Calculated properties

MgAl2O4 spinel in Fd-3m, No. 227, Sb_Mg / G0W0@r²SCAN + r²SCAN relaxation energies (remark: an unsure finite-size correction; the host's gap may be too narrow; not converged with the cell's size; not checked against measurements) / (3+/2+) thermodynamic transition level above the valence band edge 2.98 eV
amorphous oxide of In and Ga in the atomic ratio 1:5, metal with a share of the trapped electrons at an O vacancy holding one H (charge -1; with two electrons trapped on metals) / HSE06 ΔSCF on r²SCAN geometries (remark: not checked against measurements; a learned potential made the glass; some sites may ionize in a larger cell; some sites aren't minima in HSE06; some sites include a lasting rearrangement of the glass; most sites are probably less stable than at charge +1) / Ga 2p XPS BE shift variability between sites where the probed atom is Ga (1 SD, n = 42) 0.32 eV
gas-phase ligand exchange Sc(Me-amd)Cp2 + SiH2Cl2 → ScCp2Cl + SiH2ClN(C(CH3)(NCH3))(CH3), Me-amd: N,N'-dimethylacetamidinate / ωB97X-D3(BJ) / internuclear separation of the reacting Sc–N bond in the first reactant 2.18 Å / MBO of the reacting Sc–N bond in reactant 1 1.16 / Sc Hirshfeld charge (first reactant) 0.42 e / d(Si–Cl) of the reacting bond in the second reactant 2.04 Å / Mayer bond order of the second reactant's reacting silicon–chlorine bond 1.18 / Hirshfeld charge at the Si center of the second reactant 0.35 e
porous carbon-doped oxide (SiCOH) with a methyl-to-silicon ratio of 2:3 (Si27C18O45H54 supercell), reaction Si-CH3 + CH3OH → Si-OCH3 + CH4 of one molecule with one Si-CH3 bond, for one representative 1.83 Å Si–C bond, attacked Si coordinated by 3 O and 1 C, leaving C by 3 H and 1 Si, at 110°, 110° and 112° to the breaking bond / PBE0-D3(BJ) on r²SCAN+rVV10 geometries (remark: barely checked against measurements; the glass is a bond-switching model; probably about 0.2 eV too low, to judge by coupled cluster on molecules) / relative TS energy ΔETS (w.r.t. the gas-phase reactant and guest-free glass) 1.73 eV / ETS − E(lowest state of the molecule beside the bond) 2.20 eV
AlF3 in amorphous form, ligand transfer F* + TiCl4 → Cl* + TiFCl3, which hands Cl to a top Al atom (originally bonded to 5 F), in-plane supercell area: 1.39 nm2 / transition-state theory on r²SCAN+rVV10 (remark: this method missed its lab check on barriers; a lower path may exist; one site of one small amorphous model; the barrier may be largely the molecule's release from another site; the products lie above the transition state) / log10 of the rate in s⁻¹ at which a free site reacts over the barrier with the gas at 1 Torr, 150 °C 1.0 / log10 of the rate in s⁻¹ at which a free site reacts over the barrier with the gas at 1 Torr, 250 °C 1.0 / log10 of the rate in s⁻¹ at which a free site reacts over the barrier with the gas at 1 Torr, 350 °C 1.0 / log10 of the rate coefficient in s⁻¹ for crossing the activation barrier from the adsorbed state, 150 °C 3.3 / log10 of the rate coefficient in s⁻¹ for crossing the activation barrier from the adsorbed state, 250 °C 5.0 / log10 of the rate coefficient in s⁻¹ for crossing the activation barrier from the adsorbed state, 350 °C 6.2
Ta at the fcc Cu Σ17(410)[001] symmetric tilt grain boundary, 1 solute atom per 0.79 nm² / DFT (r2SCAN) (remark: not checked against measurements) / E(solute at its most stable site on either fracture surface) − E(solute on a substitutional site in bulk Cu) -0.41 eV
amorphous In-Ga-Zn oxide (In:Ga:Zn = 4:1:1), In atom (neighbours O at 2.09, 2.13, 2.14 and 2.19 Å; H at 1.95 Å; nearest metal In at 3.15 Å; 1.95 Å from the defect) at an O vacancy holding two H (charge +2; as one H on metal and a hydroxyl; the missing O was bonded to 3 In and 1 Zn; nearest metals In at 2.1 Å, In at 2.3 Å, Zn at 2.3 Å, In at 2.6 Å and Ga at 3.3 Å) / DFT (r2SCAN) (remark: not checked against measurements; a learned potential made the glass; without the cell's charged background, about 0.2 eV higher per unit of positive charge; with the core hole its sign may differ) / initial-state contribution to the In 1s binding energy shift from the average over In atoms in the defect-free film 0.52 eV / initial-state contribution to the In 1s binding energy shift, referenced to the same atom with no defect present 0.26 eV
unfunctionalized RuO2(110), ordered monolayer of the phosphonic acid C6H7O3P (R-PO(OH)2 → RPO3H* + H*, R = phenyl, H* on a surface anion) / r²SCAN+rVV10 on rev-vdW-DF2 geometries (remark: not checked against measurements; r2SCAN+rVV10's magnetism here may be an artefact; a small difference, which magnifies errors; at one density or more, not every molecule is bonded to the surface; at one density or more, protons moved, so the layer isn't quite the equation's product; at one density or more, without spin, though the layer may be magnetic) / incremental reaction energy per added molecule (3.40 → 5.10 nm⁻², negative if exothermic) -1.1 eV